Computed values

InTaO4 in Cmmm, (100) surface, 16.9 Å film by OFR2 → ionization potential (IP) 6.6 eV
SnGeSeTe in R3m, (010) surface, 4.2 Å film by HSE06 hybrid DFT → ionization potential (IP) 5.0 eV
Sr2PbSnO6(010) slab in P2_1/c, No. 14, d_slab = 8.8 Å by HSE06 hybrid DFT → ionization potential (IP) 6.9 eV
K2NaBi(10-10) slab in P6_3/mmc, No. 194, d_slab = 9.8 Å by MS0 → ionization potential (IP) 2.4 eV
Sr3Bi2 in P-3m1, (11-20) surface, 8.4 Å film by r2SCAN+SOC → ionization potential (IP) 3.3 eV
CdBr2, point defect Tl_Cd in a sheet, 1 in every 12 substituted by HSE12s → ionization potential (IP) 6.7 eV
PbSnS2(010) slab in C2/m, No. 12, d_slab = 4.1 Å by r2SCAN meta-GGA → ionization potential (IP) 5.0 eV
double perovskite LiLa2NbO6(010) slab, d_slab = 8.6 Å by HISS → ionization potential (IP) 6.9 eV
ScAlO3 perovskite(100) slab in Pnma, No. 62, d_slab = 7.8 Å by r2SCAN meta-GGA → ionization potential (IP) 6.7 eV
ordered ReS0.5Se1.5 in P-1, No. 2, sheet, 2-layer-thick film by HSE06+D3 → ionization potential (IP) 5.8 eV
KIrS2, (11-20) film, about 11 Å thick (on the ordered crystal's own axes), with Cs for the outermost K by sX-LDA → ionization potential (IP) 3.4 eV
MgZn2P2(11-20) slab in P-3m1, No. 164, d_slab = 9.8 Å by WC → ionization potential (IP) 4.6 eV
YAuO2 in R-3m, (11-20) surface, 12.4 Å film by SG4 → ionization potential (IP) 4.2 eV
LaCu2InO4(11-20) slab in P-3m1, No. 164, d_slab = 3.6 Å by HSE12s+SOC → ionization potential (IP) 5.2 eV
wurtzite-derived Mg2SbN3 in Cmc21, (100) surface, 10.3 Å film by vdW-DF3-opt2 → ionization potential (IP) 5.1 eV
Hf3N4(10-11) slab in R-3m, No. 166, d_slab = 14.6 Å by r2SCAN+SOC → ionization potential (IP) 5.4 eV
ordered Cs0.5K0.5NaTe(10-10) slab in P-3m1, No. 164, d_slab = 4.6 Å by HSE06 hybrid DFT → ionization potential (IP) 3.5 eV
ordered In0.4Ga0.4Al0.2N(100) slab in C2, No. 5, d_slab = 11.1 Å by r2SCAN meta-GGA → ionization potential (IP) 4.3 eV
Mn2TiSe4(010) slab in Cm, No. 8, d_slab = 3.5 Å by HISS → ionization potential (IP) 6.7 eV
SrI2(010) slab in Pbca, No. 61, d_slab = 15.2 Å by PBEsol+D3(BJ) → ionization potential (IP) 6.3 eV
SrInN(100) slab in P4/nmm, No. 129, d_slab = 5.8 Å by r2SCAN+D3(BJ)-ATM → ionization potential (IP) 3.5 eV
CsTlF2 in C2/m, (001) surface, 5.4 Å film by DFT (PBEsol) → ionization potential (IP) 5.4 eV
KGaSe2(001) slab in C2/c, No. 15, d_slab = 16.1 Å by SCAN+rVV10 → ionization potential (IP) 5.6 eV
Cs2RbScF6(110) slab in Fm-3m, No. 225, d_slab = 9.9 Å by DFT-LDA → ionization potential (IP) 7.2 eV